First-principles data

reaction Mo(N(CH3)2)4* → Mo(N(CH3)2)3* + N(CH3)2* on Mo(110) precovered with 11.4 O per nm², 1.75 nm² surface supercell by harmonic transition-state theory on RPBE//rev-vdW-DF2 (remark: includes a transfer of charge that depends on the cell, and is probably overstated; an adsorbed state may be short-lived; it may split as it lands; the layer has a lower arrangement that the search missed; the saddle has no imaginary mode on a rigid slab; the layer rearranges into a higher form than its reference, and a lower one may exist; getting through the layer probably has a higher barrier; may be too fast, as any rise to the separated fragments isn't counted) -> log10 k_fwd (s⁻¹) at 200 °C -20.1, log10 k_fwd (s⁻¹) at 300 °C -15.3, log10 k_fwd (s⁻¹) at 400 °C -11.9
cyclo[C(CHC)CH(O)CHCHCHCH]* → cyclo[C(CHC)CH(O)CHCCHCH]* + H* on Ru(10-11) by harmonic transition-state theory on rev-vdW-DF2 (remark: this method missed its lab check on barriers) -> log10 k_fwd (s⁻¹) at 200 °C 7.7, log10 k_fwd (s⁻¹) at 300 °C 8.6, log10 k_fwd (s⁻¹) at 400 °C 9.3, log10 of the reverse rate coefficient in s⁻¹ per surface site at 300 °C, for unit coverages of the reacting species 7.1